| crystal | symmetry | case | method | result |
|---|---|---|---|---|
| Zr3TaN4 | P-6m2 | neutral N vacancy | r²SCAN | vacancy-induced change in total magnetic moment 0.00 Bohr magnetons |
| hexagonal NbNaO2 | #194 | - | HSE06 | calculated band gap Eg 2.27 eV |
| MgSnO3 | R3c | - | r2SCAN+rVV10 | bulk elastic modulus 179 GPa |
| YbAu3 | Pmmn | (021) surface | r2SCAN+rVV10 | vacuum work function 4.02 eV |